Computed values

Calculations on C2H8MnN2O4Te2 (P21/c) (at 8 GPa) with DD-RSH-CAM yield a largest spin moment on one atom of 4.644 μB.
Calculations on HfSn₂S₅Se (Cm) with HSE06 hybrid DFT yield a computed smallest direct gap of 1.850 eV.
With HSE06+D3(BJ), we obtain for Te₂O₃F₂ (P1̄) (ε_[100] = +2.4%, uniaxial) a computed smallest direct gap of 4.803 eV and a median energy of the optical transitions of 8.367 eV.
Calculations on Mg₄Cd₂STe₅ (P3m1) with GGA-PBEsol yield a volume of 25 Å³ per atom.
Calculations on Ca2Co3P (R-3m) with GGA-PBEsol yield a volume of 14 Å³ per atom.
With N12, we obtain for Ba₆SnO₈ (Fm3̄m) a bulk modulus of 78 GPa.
Calculations on Na6CrFeSi2C2O14 (Pm) with HSE06 hybrid DFT (remark: not the ground state) yield a computed band gap of 3.7 eV.
With DFT-LDA, we obtain for CuAu₂Sn₄ (R3̄m) (remark: doubtful: it includes the strain energy of another functional's geometry) a formation energy of -0.1 eV per atom.
With GGA-PBEsol, we obtain for Al₃Te₂Se₂ (C2/m) a density of states within about 0.2 eV of the Fermi level of 0.218 states/eV per atom.
Calculations on YScTl₂Se₄ (P2/m) with r2SCAN meta-GGA (remark: doubtful) yield an electron effective mass of 0.86 electron masses.
With HSE06 hybrid DFT, we obtain for kesterite-type Cu₂ZnGeTe₄ a computed smallest direct gap of 0.729 eV.
With r2SCAN+D3(BJ), we obtain for Nb₃TeBr₇ (P3m1) a hole mass (harmonic mean over directions) of 3.745 m_e.
With r2SCAN meta-GGA, we obtain for Sc₃IrO₆ (R3̄) ((0001) plane strained biaxially by +1%) a strain normal to the (0001) plane of -1.293 %.
Calculations on Li₃AcAs₂ (P3̄m1) with MS0 yield a volume of 20 Å³ per atom.
Calculations on SnReS₄ (C2/m) (under 4 GPa) with r2SCAN-L yield a computed band gap of 0.0 eV.
Calculations on Zr₆WSb₂ (P6̄2m) with r2SCAN meta-GGA yield a bulk modulus of 116 GPa.
With GLLB-SC, we obtain for Rb₂TeCl₄Br₂ (I4/mmm) (ε_[110] = +1.6%, uniaxial) a hole mass (harmonic mean over directions) of 1.541 m_e.
Calculations on CsMgIrCl₆ (P312) with PET-MAD-S 1.6 (machine-learned potential) yield a volume of 30 Å³ per atom.
With rVV10, we obtain for Sc₂BiSbSe₆ (Cm) (+1.5% shear, axes [001] and [010]) an electron effective mass of 0.42 electron masses.
Calculations on Mo₂Ag₃Co₃ (Amm2) (ε_[010] = -3%, uniaxial) with GGA-PBEsol yield a longest distance from Mo to its first shell of neighbours of 2.876 Å and a mean transverse strain of 1.142 %.
Calculations on AgAuBr₄ (C2/m) with rev-vdW-DF2 yield a median energy of the optical transitions of 0.884 eV.
Calculations on SrMgHg₂In₂ (P3̄m1) with r2SCAN+SOC yield a density of states within about 0.2 eV of the Fermi level of 0.351 states/eV per atom.
Calculations on Zr₄Cu₄Si₃Ge (Pm) with r2SCAN meta-GGA yield a density of states within about 0.4 eV of the Fermi level of 0.413 states/eV per atom.
With v2-sregTM, we obtain for CaAu₄In₂Sn (R3̄m) a density of states within about 0.2 eV of the Fermi level of 0.365 states/eV per atom.
With GGA-PBEsol, we obtain for Ca₈Bi₃PO₂ (Amm2) an electron effective mass of 0.22 electron masses.
Calculations on Si2Ge3C (P3m1) with r2SCAN meta-GGA yield a density of states within about 0.2 eV of the Fermi level of 0.099 states/eV per atom.
With DFT-LDA, we obtain for Zr₄SiCdC₂ (P6̄m2) a computed band gap of 0.0 eV.
With Stillinger-Weber (force field), we obtain for CdHg₄Se₅ (I4̄) a volume of 28 Å³ per atom.
With r2SCAN meta-GGA, we obtain for Ag₂SiTe₃ (Imm2) (ε_[100] = +1.5%, uniaxial) a volume of 31 Å³ per atom.
With HSE06 hybrid DFT, we obtain for Lu₃O (P6₃/mcm) a computed band gap of 0.0 eV.
Calculations on SrSiCl₆ (Fm3̄m) with PBEsol+D3 yield an electron effective mass of 0.47 electron masses.
With PBEsol+DMFT, we obtain for FePt₃Cu₂ (P4/mmm) a largest lasting moment of a d shell in the paramagnet of 2.941 μB and a largest instantaneous moment of a d shell of 3.077 μB.